DD-r²SCAN gives O-site C in monoclinic ZrO<sub>2</sub> (P2<sub>1</sub>/c, monoclinic) (O site type: 4 × Zr at mean 2.21 Å, spin polarization 1 μB at q = +1 and 0 μB at q = 0, metastable minimum used for q = +1) (remark: one charge is never the lowest (negative U); such values missed their lab check) a Franck–Condon shift d<sub>FC</sub> in charge state +1, from the geometry of charge state 0 of 1.23 eV, a HR factor, q = +1, starting at the q = 0 geometry of 33, an effective phonon frequency ħΩ for charge state +1 in the +1/0 configuration coordinate diagram of 33 meV, a Franck–Condon shift d<sub>FC</sub> in charge state 0, from the geometry of charge state +1 of 1.17 eV, a HR factor, q = 0, starting at the q = +1 geometry of 30 and an effective phonon frequency ħΩ for charge state 0 in the +1/0 configuration coordinate diagram of 33 meV.

DD-r²SCAN predicts that Ga-site Sc next to interstitial F in wurtzite GaN (P6<sub>3</sub>mc, hexagonal) (N↑ − N↓ equivalent to 0 μB at q = +1 and 1 μB at q = 0) (remark: the same atoms are lower as another defect; one charge is never the lowest (negative U); from an extrapolated curve; such values missed their lab check) has a Franck–Condon shift d<sub>FC</sub> in charge state +1, from the geometry of charge state 0 of 1.52 eV and a Franck–Condon shift d<sub>FC</sub> in charge state 0, from the geometry of charge state +1 of 3.93 eV.

DFT-HSE06 gives O-site C next to interstitial H in ordered Hf<sub>0.5</sub>Zr<sub>0.5</sub>O<sub>2</sub> (Pc, monoclinic) (at an O site coordinated by 1 Hf and 2 Zr (mean distance 2.11 Å), magnetic moment 0 μB in charge state +1 and 1 μB in charge state 0) (remark: a lower electronic state was found; one charge is never the lowest (negative U); from an extrapolated curve; such values missed their lab check) a Franck–Condon shift d<sub>FC</sub> in charge state 0, from the geometry of charge state +1 of 3.21 eV.

DFT-HSE06 gives Si-site Al next to a vacancy on the Si sublattice in 4H-SiC (P6<sub>3</sub>mc, hexagonal) (at the h site of Si and the k site of Si, spin moment 3 μB in charge state -2 and 2 μB in charge state -3) (remark: the spin is unsure; the pair isn't bound at some charges; such values missed their lab check) a Franck–Condon shift d<sub>FC</sub> in charge state -2, from the geometry of charge state -3 of 0.35 eV, a HR factor, q = -2, starting at the q = -3 geometry of 5.1, an effective phonon frequency ħΩ for charge state -2 in the -2/-3 configuration coordinate diagram of 59 meV, a Franck–Condon shift d<sub>FC</sub> in charge state -3, from the geometry of charge state -2 of 0.35 eV, a HR factor, q = -3, starting at the q = -2 geometry of 5.0 and an effective phonon frequency ħΩ for charge state -3 in the -2/-3 configuration coordinate diagram of 62 meV.

DFT-HSE06 predicts that Al-site Si next to interstitial H in corundum (Al<sub>2</sub>O<sub>3</sub>) (N↑ − N↓ equivalent to 1 μB at q = -1 and 0 μB at q = -2, higher-lying local minimum at q = -1) (remark: it has rearranged away from the named sites; such values missed their lab check) has a Franck–Condon shift d<sub>FC</sub> in charge state -1, from the geometry of charge state -2 of 2.14 eV, a HR factor, q = -1, starting at the q = -2 geometry of 35, an effective phonon frequency ħΩ for charge state -1 in the -1/-2 configuration coordinate diagram of 57 meV, a Franck–Condon shift d<sub>FC</sub> in charge state -2, from the geometry of charge state -1 of 2.08 eV, a HR factor, q = -2, starting at the q = -1 geometry of 31 and an effective phonon frequency ħΩ for charge state -2 in the -1/-2 configuration coordinate diagram of 63 meV.